Calculated properties

Compound, Symmetry, System, Method, Result
Tl2Cu2SnS4, Ibam, -, phonons at Γ and the response to a field (r2SCAN+rVV10), ħω_po 12 meV
pyroxene-type BiGaO3, -, -, phonons at Γ and the response to a field (r2SCAN), ħω_po 47 meV
Ba4Ag2O7, P21/c, "temperature: 600, carriers: holes, doping: 19", r2SCAN+U, ħω_po 35 meV; P-wave modulus M as provided to AMSET 137 GPa
chalcopyrite copper aluminum diselenide, I-42d, "temperature: 300, carriers: holes, doping: 19", r2SCAN, ħω_po 40 meV; P-wave modulus M as provided to AMSET 114 GPa
CaInBr3, Cmcm, -, phonons at Γ and the response to a field (r2SCAN), ħω_po 14 meV
MgHgTe2, R3m, "temperature: 900, carriers: electrons, doping: 19", r2SCAN, ħω_po 15 meV; P-wave modulus M as provided to AMSET 57 GPa
Pb2MgO3, Pnma, -, phonons at Γ and the response to a field (r2SCAN), ħω_po 29 meV
BaAg4Se3, Cmcm, -, phonons at Γ and the response to a field (r2SCAN+rVV10), ħω_po 12 meV
ZnBeSe2, I-42d, "temperature: 300, carriers: holes, doping: 19", r2SCAN, ħω_po 37 meV; P-wave modulus M as provided to AMSET 127 GPa
Ba2CuScO4, P4/mmm, "temperature: 300, carriers: holes, doping: 19", r2SCAN+U, ħω_po 47 meV; P-wave modulus M as provided to AMSET 147 GPa
AgAlO2, P63/mmc, "temperature: 300, carriers: electrons, doping: 19", r2SCAN, ħω_po 58 meV; P-wave modulus M as provided to AMSET 258 GPa
Tl2GeS3, P-1, "temperature: 600, carriers: holes, doping: 19", r2SCAN, ħω_po 16 meV; P-wave modulus M as provided to AMSET 26 GPa
Ga2GeTe, I-42d, "temperature: 900, carriers: electrons, doping: 19", r2SCAN, ħω_po 22 meV; P-wave modulus M as provided to AMSET 98 GPa
scheelite strontium tungstate, -, "temperature: 900, carriers: electrons, doping: 19", r2SCAN+U, ħω_po 44 meV; P-wave modulus M as provided to AMSET 121 GPa